Relaxed structures from a DFT study of Mo(NH3)(PF3)3 adsorbed on Mo/N-terminated β-Mo2N(001)

They can include metastable forms and reference structures, such as a clean host or a free molecule. Learned potentials proposed many of the starting structures, and made any amorphous part.

A slab (F9H3Mo109N55P3), relaxed in rev-vdW-DF2 with the first 108 atoms held:
179
Lattice="12.7318 0 0 0 12.7318 0 0 0 27.5" pbc="T T F"
Mo 2.132 0 6
Mo 6.376 0 6
Mo 10.62 0 6
Mo 2.132 4.244 6
Mo 6.376 4.244 6
Mo 10.62 4.244 6
Mo 2.132 8.488 6
Mo 6.376 8.488 6
Mo 10.62 8.488 6
N 0.01 0 6.094
N 4.254 0 6.094
N 8.498 0 6.094
N 0.01 4.244 6.094
N 4.254 4.244 6.094
N 8.498 4.244 6.094
N 0.01 8.488 6.094
N 4.254 8.488 6.094
N 8.498 8.488 6.094
Mo 0.01 2.122 6.189
Mo 4.254 2.122 6.189
Mo 8.498 2.122 6.189
Mo 0.01 6.366 6.189
Mo 4.254 6.366 6.189
Mo 8.498 6.366 6.189
Mo 0.01 10.61 6.189
Mo 4.254 10.61 6.189
Mo 8.498 10.61 6.189
Mo 2.132 2.122 7.997
Mo 6.376 2.122 7.997
Mo 10.62 2.122 7.997
Mo 2.132 6.366 7.997
Mo 6.376 6.366 7.997
Mo 10.62 6.366 7.997
Mo 2.132 10.61 7.997
Mo 6.376 10.61 7.997
Mo 10.62 10.61 7.997
N 2.132 0 8.091
N 6.376 0 8.091
N 10.62 0 8.091
N 2.132 4.244 8.091
N 6.376 4.244 8.091
N 10.62 4.244 8.091
N 2.132 8.488 8.091
N 6.376 8.488 8.091
N 10.62 8.488 8.091
Mo 0.01 0 8.185
Mo 4.254 0 8.185
Mo 8.498 0 8.185
Mo 0.01 4.244 8.185
Mo 4.254 4.244 8.185
Mo 8.498 4.244 8.185
Mo 0.01 8.488 8.185
Mo 4.254 8.488 8.185
Mo 8.498 8.488 8.185
Mo 0.01 2.122 9.993
Mo 4.254 2.122 9.993
Mo 8.498 2.122 9.993
Mo 0.01 6.366 9.993
Mo 4.254 6.366 9.993
Mo 8.498 6.366 9.993
Mo 0.01 10.61 9.993
Mo 4.254 10.61 9.993
Mo 8.498 10.61 9.993
N 2.132 2.122 10.088
N 6.376 2.122 10.088
N 10.62 2.122 10.088
N 2.132 6.366 10.088
N 6.376 6.366 10.088
N 10.62 6.366 10.088
N 2.132 10.61 10.088
N 6.376 10.61 10.088
N 10.62 10.61 10.088
Mo 2.132 0 10.182
Mo 6.376 0 10.182
Mo 10.62 0 10.182
Mo 2.132 4.244 10.182
Mo 6.376 4.244 10.182
Mo 10.62 4.244 10.182
Mo 2.132 8.488 10.182
Mo 6.376 8.488 10.182
Mo 10.62 8.488 10.182
Mo 0.01 0 11.99
Mo 4.254 0 11.99
Mo 8.498 0 11.99
Mo 0.01 4.244 11.99
Mo 4.254 4.244 11.99
Mo 8.498 4.244 11.99
Mo 0.01 8.488 11.99
Mo 4.254 8.488 11.99
Mo 8.498 8.488 11.99
N 0.01 2.122 12.084
N 4.254 2.122 12.084
N 8.498 2.122 12.084
N 0.01 6.366 12.084
N 4.254 6.366 12.084
N 8.498 6.366 12.084
N 0.01 10.61 12.084
N 4.254 10.61 12.084
N 8.498 10.61 12.084
Mo 2.132 2.122 12.178
Mo 6.376 2.122 12.178
Mo 10.62 2.122 12.178
Mo 2.132 6.366 12.178
Mo 6.376 6.366 12.178
Mo 10.62 6.366 12.178
Mo 2.132 10.61 12.178
Mo 6.376 10.61 12.178
Mo 10.62 10.61 12.178
N 0.004 4.25 14.049
N 4.257 4.248 14.046
Mo 2.121 4.3 14.044
N 0.009 8.488 14.05
N 0.004 12.726 14.048
Mo 2.121 12.676 14.044
N 4.257 12.727 14.046
N 8.505 0.007 14.061
N 8.505 4.237 14.061
N 4.254 8.488 14.062
Mo 6.374 8.488 14.148
N 8.496 8.488 14.058
Mo 10.616 8.488 14.141
Mo 6.364 0.007 14.161
Mo 10.64 0.024 14.184
Mo 4.325 2.122 14.236
Mo 12.706 2.122 14.238
Mo 6.364 4.236 14.161
Mo 10.639 4.22 14.184
Mo 2.135 8.488 14.152
Mo 8.469 2.122 14.264
Mo 0.012 6.371 14.259
Mo 4.238 6.356 14.27
Mo 8.502 6.367 14.257
Mo 0.012 10.604 14.259
Mo 4.239 10.62 14.27
Mo 8.502 10.608 14.257
Mo 2.127 2.122 15.866
Mo 6.435 2.122 15.964
Mo 2.136 6.37 15.952
Mo 6.379 6.372 15.965
Mo 10.614 6.377 15.979
Mo 0.013 8.488 16.041
Mo 2.136 10.606 15.951
Mo 6.379 10.603 15.966
Mo 10.614 10.598 15.979
Mo 4.269 0.049 16.068
Mo 12.706 0.043 16.091
Mo 10.614 2.121 16.14
Mo 4.27 4.195 16.068
Mo 12.705 4.2 16.092
N 2.144 4.296 16.134
Mo 8.469 4.297 16.051
Mo 4.244 8.488 16.056
Mo 8.488 8.488 16.056
N 2.144 12.679 16.134
Mo 8.468 12.679 16.051
N 6.373 0.002 16.336
N 6.373 4.242 16.337
N 10.576 4.285 16.327
N 2.125 8.488 16.326
N 6.366 8.488 16.313
N 10.619 8.488 16.307
N 10.576 12.69 16.327
Mo 0.563 2.122 17.915
F 3.856 0.896 18.325
N 10.007 2.121 18.34
F 3.856 3.344 18.327
H 8.979 2.119 18.364
P 2.708 2.121 18.641
H 10.333 1.29 18.847
H 10.33 2.954 18.846
F 1.053 5.299 19.139
F 1.061 11.679 19.144
P 0.278 0.334 19.343
P 0.277 3.909 19.342
F 11.539 4.559 19.561
F 11.543 12.411 19.559
F 3.123 2.118 20.179
F 0.606 0.447 20.896
F 0.61 3.802 20.895

A slab (F9H3Mo109N55P3), relaxed in rev-vdW-DF2 with the first 108 atoms held:
179
Lattice="12.7318 0 0 0 12.7318 0 0 0 27.5" pbc="T T F"
Mo 2.132 0 6
Mo 6.376 0 6
Mo 10.62 0 6
Mo 2.132 4.244 6
Mo 6.376 4.244 6
Mo 10.62 4.244 6
Mo 2.132 8.488 6
Mo 6.376 8.488 6
Mo 10.62 8.488 6
N 0.01 0 6.094
N 4.254 0 6.094
N 8.498 0 6.094
N 0.01 4.244 6.094
N 4.254 4.244 6.094
N 8.498 4.244 6.094
N 0.01 8.488 6.094
N 4.254 8.488 6.094
N 8.498 8.488 6.094
Mo 0.01 2.122 6.189
Mo 4.254 2.122 6.189
Mo 8.498 2.122 6.189
Mo 0.01 6.366 6.189
Mo 4.254 6.366 6.189
Mo 8.498 6.366 6.189
Mo 0.01 10.61 6.189
Mo 4.254 10.61 6.189
Mo 8.498 10.61 6.189
Mo 2.132 2.122 7.997
Mo 6.376 2.122 7.997
Mo 10.62 2.122 7.997
Mo 2.132 6.366 7.997
Mo 6.376 6.366 7.997
Mo 10.62 6.366 7.997
Mo 2.132 10.61 7.997
Mo 6.376 10.61 7.997
Mo 10.62 10.61 7.997
N 2.132 0 8.091
N 6.376 0 8.091
N 10.62 0 8.091
N 2.132 4.244 8.091
N 6.376 4.244 8.091
N 10.62 4.244 8.091
N 2.132 8.488 8.091
N 6.376 8.488 8.091
N 10.62 8.488 8.091
Mo 0.01 0 8.185
Mo 4.254 0 8.185
Mo 8.498 0 8.185
Mo 0.01 4.244 8.185
Mo 4.254 4.244 8.185
Mo 8.498 4.244 8.185
Mo 0.01 8.488 8.185
Mo 4.254 8.488 8.185
Mo 8.498 8.488 8.185
Mo 0.01 2.122 9.993
Mo 4.254 2.122 9.993
Mo 8.498 2.122 9.993
Mo 0.01 6.366 9.993
Mo 4.254 6.366 9.993
Mo 8.498 6.366 9.993
Mo 0.01 10.61 9.993
Mo 4.254 10.61 9.993
Mo 8.498 10.61 9.993
N 2.132 2.122 10.088
N 6.376 2.122 10.088
N 10.62 2.122 10.088
N 2.132 6.366 10.088
N 6.376 6.366 10.088
N 10.62 6.366 10.088
N 2.132 10.61 10.088
N 6.376 10.61 10.088
N 10.62 10.61 10.088
Mo 2.132 0 10.182
Mo 6.376 0 10.182
Mo 10.62 0 10.182
Mo 2.132 4.244 10.182
Mo 6.376 4.244 10.182
Mo 10.62 4.244 10.182
Mo 2.132 8.488 10.182
Mo 6.376 8.488 10.182
Mo 10.62 8.488 10.182
Mo 0.01 0 11.99
Mo 4.254 0 11.99
Mo 8.498 0 11.99
Mo 0.01 4.244 11.99
Mo 4.254 4.244 11.99
Mo 8.498 4.244 11.99
Mo 0.01 8.488 11.99
Mo 4.254 8.488 11.99
Mo 8.498 8.488 11.99
N 0.01 2.122 12.084
N 4.254 2.122 12.084
N 8.498 2.122 12.084
N 0.01 6.366 12.084
N 4.254 6.366 12.084
N 8.498 6.366 12.084
N 0.01 10.61 12.084
N 4.254 10.61 12.084
N 8.498 10.61 12.084
Mo 2.132 2.122 12.178
Mo 6.376 2.122 12.178
Mo 10.62 2.122 12.178
Mo 2.132 6.366 12.178
Mo 6.376 6.366 12.178
Mo 10.62 6.366 12.178
Mo 2.132 10.61 12.178
Mo 6.376 10.61 12.178
Mo 10.62 10.61 12.178
N 0.004 4.247 14.034
Mo 2.131 4.208 14.02
N 4.258 4.25 14.042
N 0.009 0.006 14.056
Mo 2.131 0.03 14.142
N 4.256 0.004 14.056
N 8.498 0.001 14.06
Mo 10.62 0.003 14.149
N 8.498 4.248 14.078
N 0.015 8.484 14.059
Mo 2.13 8.486 14.095
N 4.249 8.485 14.065
N 8.497 8.487 14.074
Mo 6.377 12.729 14.148
Mo 6.367 4.26 14.174
Mo 10.638 4.255 14.178
Mo 6.361 8.484 14.177
Mo 10.633 8.483 14.172
Mo 0.011 2.136 14.267
Mo 4.251 2.126 14.258
Mo 8.506 2.125 14.264
Mo 4.303 6.374 14.255
Mo 8.498 6.368 14.279
Mo 12.696 6.372 14.263
Mo 4.275 10.604 14.257
Mo 8.495 10.612 14.264
Mo 12.72 10.606 14.255
Mo 2.143 2.126 15.941
Mo 2.129 6.35 15.915
Mo 2.132 10.658 15.908
Mo 6.384 2.115 15.964
Mo 10.609 2.119 15.971
Mo 4.289 4.234 16.042
Mo 6.392 6.371 15.985
Mo 10.597 6.375 15.985
Mo 6.367 10.613 15.981
Mo 10.621 10.617 15.975
Mo 8.499 0.014 16.059
N 2.144 4.23 16.11
Mo 8.494 4.22 16.073
Mo 0.001 4.267 16.067
Mo 4.296 8.498 16.096
Mo 8.491 8.512 16.067
Mo 12.681 8.52 16.09
Mo 0.007 12.722 16.051
Mo 4.257 12.723 16.051
N 2.126 8.548 16.21
N 2.132 0.026 16.314
N 6.376 -0.001 16.312
N 10.62 0.001 16.316
N 6.389 4.244 16.348
N 10.613 4.248 16.339
N 6.396 8.491 16.364
N 10.585 8.496 16.355
Mo 2.039 7.859 18.23
F 0.537 4.633 18.282
H 3.032 10.592 18.504
H 1.363 10.693 18.548
F 3.012 4.535 18.635
P 1.844 5.667 18.724
N 2.175 10.137 18.859
F 5.136 6.783 19.225
F 11.549 7.094 19.162
P 0.101 7.995 19.478
P 3.884 7.701 19.612
F 12.082 9.411 19.594
H 2.208 10.219 19.882
F 4.709 9.032 19.969
F 1.547 5.293 20.253
F 0.077 7.707 21.046
F 3.794 7.17 21.111

A slab (F9H3Mo109N55P3), relaxed in rev-vdW-DF2 with the first 108 atoms held:
179
Lattice="12.7318 0 0 0 12.7318 0 0 0 27.5" pbc="T T F"
Mo 2.132 0 6
Mo 6.376 0 6
Mo 10.62 0 6
Mo 2.132 4.244 6
Mo 6.376 4.244 6
Mo 10.62 4.244 6
Mo 2.132 8.488 6
Mo 6.376 8.488 6
Mo 10.62 8.488 6
N 0.01 0 6.094
N 4.254 0 6.094
N 8.498 0 6.094
N 0.01 4.244 6.094
N 4.254 4.244 6.094
N 8.498 4.244 6.094
N 0.01 8.488 6.094
N 4.254 8.488 6.094
N 8.498 8.488 6.094
Mo 0.01 2.122 6.189
Mo 4.254 2.122 6.189
Mo 8.498 2.122 6.189
Mo 0.01 6.366 6.189
Mo 4.254 6.366 6.189
Mo 8.498 6.366 6.189
Mo 0.01 10.61 6.189
Mo 4.254 10.61 6.189
Mo 8.498 10.61 6.189
Mo 2.132 2.122 7.997
Mo 6.376 2.122 7.997
Mo 10.62 2.122 7.997
Mo 2.132 6.366 7.997
Mo 6.376 6.366 7.997
Mo 10.62 6.366 7.997
Mo 2.132 10.61 7.997
Mo 6.376 10.61 7.997
Mo 10.62 10.61 7.997
N 2.132 0 8.091
N 6.376 0 8.091
N 10.62 0 8.091
N 2.132 4.244 8.091
N 6.376 4.244 8.091
N 10.62 4.244 8.091
N 2.132 8.488 8.091
N 6.376 8.488 8.091
N 10.62 8.488 8.091
Mo 0.01 0 8.185
Mo 4.254 0 8.185
Mo 8.498 0 8.185
Mo 0.01 4.244 8.185
Mo 4.254 4.244 8.185
Mo 8.498 4.244 8.185
Mo 0.01 8.488 8.185
Mo 4.254 8.488 8.185
Mo 8.498 8.488 8.185
Mo 0.01 2.122 9.993
Mo 4.254 2.122 9.993
Mo 8.498 2.122 9.993
Mo 0.01 6.366 9.993
Mo 4.254 6.366 9.993
Mo 8.498 6.366 9.993
Mo 0.01 10.61 9.993
Mo 4.254 10.61 9.993
Mo 8.498 10.61 9.993
N 2.132 2.122 10.088
N 6.376 2.122 10.088
N 10.62 2.122 10.088
N 2.132 6.366 10.088
N 6.376 6.366 10.088
N 10.62 6.366 10.088
N 2.132 10.61 10.088
N 6.376 10.61 10.088
N 10.62 10.61 10.088
Mo 2.132 0 10.182
Mo 6.376 0 10.182
Mo 10.62 0 10.182
Mo 2.132 4.244 10.182
Mo 6.376 4.244 10.182
Mo 10.62 4.244 10.182
Mo 2.132 8.488 10.182
Mo 6.376 8.488 10.182
Mo 10.62 8.488 10.182
Mo 0.01 0 11.99
Mo 4.254 0 11.99
Mo 8.498 0 11.99
Mo 0.01 4.244 11.99
Mo 4.254 4.244 11.99
Mo 8.498 4.244 11.99
Mo 0.01 8.488 11.99
Mo 4.254 8.488 11.99
Mo 8.498 8.488 11.99
N 0.01 2.122 12.084
N 4.254 2.122 12.084
N 8.498 2.122 12.084
N 0.01 6.366 12.084
N 4.254 6.366 12.084
N 8.498 6.366 12.084
N 0.01 10.61 12.084
N 4.254 10.61 12.084
N 8.498 10.61 12.084
Mo 2.132 2.122 12.178
Mo 6.376 2.122 12.178
Mo 10.62 2.122 12.178
Mo 2.132 6.366 12.178
Mo 6.376 6.366 12.178
Mo 10.62 6.366 12.178
Mo 2.132 10.61 12.178
Mo 6.376 10.61 12.178
Mo 10.62 10.61 12.178
N 4.251 0.002 14.041
N 8.501 0.012 14.044
N 4.246 4.232 14.034
N 0.006 12.722 14.001
Mo 2.107 12.689 14.044
N 0.007 4.249 14.051
Mo 6.363 4.232 14.148
N 8.504 4.242 14.057
Mo 2.124 4.283 14.065
N 0.01 8.488 14.051
N 4.256 8.483 14.061
N 8.498 8.498 14.061
Mo 10.632 12.724 14.094
Mo 6.377 0.019 14.163
Mo 12.712 2.111 14.229
Mo 10.646 4.26 14.15
Mo 2.139 8.486 14.152
Mo 6.376 8.486 14.151
Mo 10.612 8.496 14.153
Mo 4.344 2.139 14.253
Mo 8.434 2.102 14.265
Mo 4.25 6.345 14.265
Mo 0.016 6.363 14.259
Mo 8.513 6.369 14.261
Mo 4.234 10.617 14.267
Mo 8.514 10.635 14.275
Mo 12.728 10.605 14.257
Mo 2.102 6.37 15.943
Mo 6.414 6.385 15.947
Mo 2.13 10.577 15.941
Mo 6.346 10.591 15.944
Mo 6.39 2.131 15.974
Mo 2.183 2.157 16.011
Mo 8.518 4.255 16.046
Mo 10.624 6.389 15.972
Mo 0.009 8.475 16.039
Mo 10.645 10.619 15.96
Mo 4.237 0.027 16.068
Mo 0.016 0.117 16.083
Mo 10.605 2.113 16.079
Mo 12.72 4.133 16.084
Mo 4.306 4.302 16.149
Mo 4.242 8.492 16.05
Mo 8.505 8.484 16.053
N 2.12 12.642 16.11
N 2.145 4.309 16.153
Mo 8.431 12.677 16.169
N 10.586 12.698 16.187
N 6.322 0 16.301
N 6.426 4.249 16.295
N 10.623 4.317 16.269
N 2.122 8.473 16.336
N 6.373 8.488 16.325
N 10.625 8.507 16.328
F 4.242 4.644 18.037
F 8.458 12.386 18.053
Mo 0.248 1.803 18.176
P 2.583 1.699 18.264
F 3.666 0.353 18.383
P 10.717 2.328 18.475
F 1.073 11.302 18.902
F 11.426 11.505 18.881
F 10.321 3.774 19.123
P 12.701 12.467 19.08
F 3.384 2.468 19.426
F 9.806 1.512 19.512
N 0.465 2.716 20.302
H 12.639 3.57 20.383
H 1.435 2.956 20.529
F 12.675 12.345 20.697
H 0.136 2.062 21.017

A slab (F9H3Mo109N55P3), relaxed in rev-vdW-DF2 with the first 108 atoms held:
179
Lattice="12.7318 0 0 0 12.7318 0 0 0 27.5" pbc="T T F"
Mo 2.132 0 6
Mo 6.376 0 6
Mo 10.62 0 6
Mo 2.132 4.244 6
Mo 6.376 4.244 6
Mo 10.62 4.244 6
Mo 2.132 8.488 6
Mo 6.376 8.488 6
Mo 10.62 8.488 6
N 0.01 0 6.094
N 4.254 0 6.094
N 8.498 0 6.094
N 0.01 4.244 6.094
N 4.254 4.244 6.094
N 8.498 4.244 6.094
N 0.01 8.488 6.094
N 4.254 8.488 6.094
N 8.498 8.488 6.094
Mo 0.01 2.122 6.189
Mo 4.254 2.122 6.189
Mo 8.498 2.122 6.189
Mo 0.01 6.366 6.189
Mo 4.254 6.366 6.189
Mo 8.498 6.366 6.189
Mo 0.01 10.61 6.189
Mo 4.254 10.61 6.189
Mo 8.498 10.61 6.189
Mo 2.132 2.122 7.997
Mo 6.376 2.122 7.997
Mo 10.62 2.122 7.997
Mo 2.132 6.366 7.997
Mo 6.376 6.366 7.997
Mo 10.62 6.366 7.997
Mo 2.132 10.61 7.997
Mo 6.376 10.61 7.997
Mo 10.62 10.61 7.997
N 2.132 0 8.091
N 6.376 0 8.091
N 10.62 0 8.091
N 2.132 4.244 8.091
N 6.376 4.244 8.091
N 10.62 4.244 8.091
N 2.132 8.488 8.091
N 6.376 8.488 8.091
N 10.62 8.488 8.091
Mo 0.01 0 8.185
Mo 4.254 0 8.185
Mo 8.498 0 8.185
Mo 0.01 4.244 8.185
Mo 4.254 4.244 8.185
Mo 8.498 4.244 8.185
Mo 0.01 8.488 8.185
Mo 4.254 8.488 8.185
Mo 8.498 8.488 8.185
Mo 0.01 2.122 9.993
Mo 4.254 2.122 9.993
Mo 8.498 2.122 9.993
Mo 0.01 6.366 9.993
Mo 4.254 6.366 9.993
Mo 8.498 6.366 9.993
Mo 0.01 10.61 9.993
Mo 4.254 10.61 9.993
Mo 8.498 10.61 9.993
N 2.132 2.122 10.088
N 6.376 2.122 10.088
N 10.62 2.122 10.088
N 2.132 6.366 10.088
N 6.376 6.366 10.088
N 10.62 6.366 10.088
N 2.132 10.61 10.088
N 6.376 10.61 10.088
N 10.62 10.61 10.088
Mo 2.132 0 10.182
Mo 6.376 0 10.182
Mo 10.62 0 10.182
Mo 2.132 4.244 10.182
Mo 6.376 4.244 10.182
Mo 10.62 4.244 10.182
Mo 2.132 8.488 10.182
Mo 6.376 8.488 10.182
Mo 10.62 8.488 10.182
Mo 0.01 0 11.99
Mo 4.254 0 11.99
Mo 8.498 0 11.99
Mo 0.01 4.244 11.99
Mo 4.254 4.244 11.99
Mo 8.498 4.244 11.99
Mo 0.01 8.488 11.99
Mo 4.254 8.488 11.99
Mo 8.498 8.488 11.99
N 0.01 2.122 12.084
N 4.254 2.122 12.084
N 8.498 2.122 12.084
N 0.01 6.366 12.084
N 4.254 6.366 12.084
N 8.498 6.366 12.084
N 0.01 10.61 12.084
N 4.254 10.61 12.084
N 8.498 10.61 12.084
Mo 2.132 2.122 12.178
Mo 6.376 2.122 12.178
Mo 10.62 2.122 12.178
Mo 2.132 6.366 12.178
Mo 6.376 6.366 12.178
Mo 10.62 6.366 12.178
Mo 2.132 10.61 12.178
Mo 6.376 10.61 12.178
Mo 10.62 10.61 12.178
Mo 2.167 4.235 13.947
N 4.269 4.259 14.049
N 0.002 8.488 14.038
N 4.247 8.493 14.028
N 4.258 12.729 14.034
Mo 6.357 0.024 14.147
N 8.507 0.017 14.058
N 8.523 4.237 14.066
N 0.052 4.254 14.073
Mo 2.143 8.524 14.058
N 8.493 8.483 14.066
N 0.013 12.728 14.054
Mo 2.144 12.697 14.054
Mo 10.642 0.045 14.18
Mo 0.027 2.138 14.192
Mo 10.654 4.221 14.184
Mo 6.36 4.254 14.162
Mo 12.69 6.361 14.24
Mo 6.355 8.454 14.152
Mo 10.621 8.466 14.156
Mo 0.052 10.618 14.243
Mo 4.321 2.098 14.254
Mo 8.478 2.119 14.268
Mo 4.313 6.395 14.277
Mo 8.489 6.363 14.275
Mo 4.212 10.614 14.293
Mo 8.491 10.621 14.258
Mo 2.067 2.097 15.943
Mo 6.413 10.606 15.939
Mo 6.396 2.109 15.966
N 2.163 4.239 16.008
Mo 6.35 6.369 16.005
Mo 10.586 6.398 15.979
Mo -0.001 8.476 16.025
Mo 2.048 10.621 15.953
Mo 10.609 10.601 15.963
Mo 12.707 0.138 16.078
Mo 4.335 4.212 16.094
Mo 12.618 4.176 16.101
Mo 8.486 4.265 16.051
Mo 1.971 6.385 16.117
Mo 4.289 8.539 16.145
Mo 8.539 8.538 16.058
N 2.159 12.68 16.149
Mo 8.524 12.663 16.05
Mo 10.607 2.125 16.18
N 2.134 8.538 16.159
Mo 4.312 12.721 16.156
N 6.436 0 16.298
N 6.418 4.222 16.338
N 10.535 4.33 16.346
N 6.427 8.489 16.282
N 10.638 8.499 16.34
N 10.609 12.666 16.317
P 0.216 2.217 17.485
F 9.84 2.1 17.978
Mo 2.405 4.324 18.033
F 4.24 8.719 18.039
F 4.234 12.641 18.063
F 5.492 6.097 18.408
P 1.408 6.372 18.424
P 4.461 4.904 18.893
F 12.589 6.587 18.92
F 12.639 2.008 19.106
F 5.616 3.852 19.257
F 1.973 7.533 19.383
N 2.046 3.491 20.107
H 2.547 2.604 20.229
H 1.051 3.277 20.232
F 4.391 5.499 20.391
H 2.344 4.119 20.857

A slab (F9H3Mo109N55P3), relaxed in rev-vdW-DF2 with the first 108 atoms held:
179
Lattice="12.7318 0 0 0 12.7318 0 0 0 27.5" pbc="T T F"
Mo 2.132 0 6
Mo 6.376 0 6
Mo 10.62 0 6
Mo 2.132 4.244 6
Mo 6.376 4.244 6
Mo 10.62 4.244 6
Mo 2.132 8.488 6
Mo 6.376 8.488 6
Mo 10.62 8.488 6
N 0.01 0 6.094
N 4.254 0 6.094
N 8.498 0 6.094
N 0.01 4.244 6.094
N 4.254 4.244 6.094
N 8.498 4.244 6.094
N 0.01 8.488 6.094
N 4.254 8.488 6.094
N 8.498 8.488 6.094
Mo 0.01 2.122 6.189
Mo 4.254 2.122 6.189
Mo 8.498 2.122 6.189
Mo 0.01 6.366 6.189
Mo 4.254 6.366 6.189
Mo 8.498 6.366 6.189
Mo 0.01 10.61 6.189
Mo 4.254 10.61 6.189
Mo 8.498 10.61 6.189
Mo 2.132 2.122 7.997
Mo 6.376 2.122 7.997
Mo 10.62 2.122 7.997
Mo 2.132 6.366 7.997
Mo 6.376 6.366 7.997
Mo 10.62 6.366 7.997
Mo 2.132 10.61 7.997
Mo 6.376 10.61 7.997
Mo 10.62 10.61 7.997
N 2.132 0 8.091
N 6.376 0 8.091
N 10.62 0 8.091
N 2.132 4.244 8.091
N 6.376 4.244 8.091
N 10.62 4.244 8.091
N 2.132 8.488 8.091
N 6.376 8.488 8.091
N 10.62 8.488 8.091
Mo 0.01 0 8.185
Mo 4.254 0 8.185
Mo 8.498 0 8.185
Mo 0.01 4.244 8.185
Mo 4.254 4.244 8.185
Mo 8.498 4.244 8.185
Mo 0.01 8.488 8.185
Mo 4.254 8.488 8.185
Mo 8.498 8.488 8.185
Mo 0.01 2.122 9.993
Mo 4.254 2.122 9.993
Mo 8.498 2.122 9.993
Mo 0.01 6.366 9.993
Mo 4.254 6.366 9.993
Mo 8.498 6.366 9.993
Mo 0.01 10.61 9.993
Mo 4.254 10.61 9.993
Mo 8.498 10.61 9.993
N 2.132 2.122 10.088
N 6.376 2.122 10.088
N 10.62 2.122 10.088
N 2.132 6.366 10.088
N 6.376 6.366 10.088
N 10.62 6.366 10.088
N 2.132 10.61 10.088
N 6.376 10.61 10.088
N 10.62 10.61 10.088
Mo 2.132 0 10.182
Mo 6.376 0 10.182
Mo 10.62 0 10.182
Mo 2.132 4.244 10.182
Mo 6.376 4.244 10.182
Mo 10.62 4.244 10.182
Mo 2.132 8.488 10.182
Mo 6.376 8.488 10.182
Mo 10.62 8.488 10.182
Mo 0.01 0 11.99
Mo 4.254 0 11.99
Mo 8.498 0 11.99
Mo 0.01 4.244 11.99
Mo 4.254 4.244 11.99
Mo 8.498 4.244 11.99
Mo 0.01 8.488 11.99
Mo 4.254 8.488 11.99
Mo 8.498 8.488 11.99
N 0.01 2.122 12.084
N 4.254 2.122 12.084
N 8.498 2.122 12.084
N 0.01 6.366 12.084
N 4.254 6.366 12.084
N 8.498 6.366 12.084
N 0.01 10.61 12.084
N 4.254 10.61 12.084
N 8.498 10.61 12.084
Mo 2.132 2.122 12.178
Mo 6.376 2.122 12.178
Mo 10.62 2.122 12.178
Mo 2.132 6.366 12.178
Mo 6.376 6.366 12.178
Mo 10.62 6.366 12.178
Mo 2.132 10.61 12.178
Mo 6.376 10.61 12.178
Mo 10.62 10.61 12.178
N 4.256 4.249 14.042
N 0.004 4.253 14.045
Mo 2.121 4.294 14.047
N 0.004 12.723 14.045
Mo 2.121 12.682 14.047
N 4.255 12.727 14.042
N 8.502 0.001 14.071
N 8.502 4.243 14.071
N 0.011 8.488 14.052
N 4.256 8.488 14.065
N 8.498 8.488 14.06
Mo 10.616 8.488 14.148
Mo 6.359 0.003 14.171
Mo 10.642 0.005 14.181
Mo 4.319 2.122 14.241
Mo 12.686 2.122 14.24
Mo 6.359 4.241 14.171
Mo 10.642 4.239 14.181
Mo 2.138 8.488 14.159
Mo 6.374 8.488 14.152
Mo 8.472 2.122 14.259
Mo 0.022 6.373 14.258
Mo 4.24 6.352 14.278
Mo 8.499 6.365 14.262
Mo 0.022 10.603 14.259
Mo 4.24 10.623 14.278
Mo 8.499 10.611 14.262
Mo 2.087 2.122 15.876
Mo 6.439 2.122 15.961
Mo 10.669 2.122 15.993
Mo 2.129 6.363 15.96
Mo 6.385 6.367 15.971
Mo 10.626 6.371 15.968
Mo 0.009 8.488 16.043
Mo 2.129 10.612 15.96
Mo 6.385 10.609 15.971
Mo 10.626 10.605 15.968
Mo 4.267 0.073 16.073
Mo 12.705 0.059 16.103
Mo 4.267 4.171 16.073
Mo 12.705 4.186 16.102
N 2.137 4.281 16.131
Mo 8.492 4.263 16.066
Mo 4.248 8.488 16.059
Mo 8.487 8.488 16.059
N 2.137 12.694 16.132
Mo 8.492 12.713 16.066
N 6.382 0.004 16.338
N 6.382 4.24 16.338
N 2.126 8.488 16.328
N 6.368 8.488 16.319
N 10.618 8.488 16.314
N 10.59 4.256 16.352
N 10.59 12.721 16.352
Mo 0.445 2.123 18.116
F 3.87 0.859 18.224
F 3.872 3.387 18.223
P 2.692 2.123 18.49
H 10.38 1.294 18.619
H 10.383 2.96 18.619
N 10.936 2.126 18.861
F 1.431 5.344 18.966
F 1.428 11.635 18.966
P 0.529 0.182 19.365
P 0.529 4.067 19.363
F 11.889 4.875 19.634
F 11.889 12.108 19.641
H 11.015 2.126 19.883
F 3.168 2.125 20.02
F 1.005 0.164 20.891
F 0.999 4.083 20.89
